Calculated properties

When orthorhombic Ca2 Ga4 Na1 in #71 (-2.25% (100) biaxial strain) is calculated with optPBE-vdW, the density of states within about 0.2 eV of the Fermi energy is 0.543 states/eV per atom. When monoclinic Ba2 Bi1 Cu2 O1 P1 in #8 is calculated with DFT-r2SCAN, the density of states within about 0.2 eV of the Fermi energy is 0.590 states/eV per atom.